Calculated properties

With r2SCAN, we obtain for Ni3Zn2Ga (P-3m1) a density of 8.92 g/cm³, an energy above competing phases of 5 meV/atom, a cohesive energy of 3.60 eV/atom and a states at Fermi level of 0.55 per eV per atom.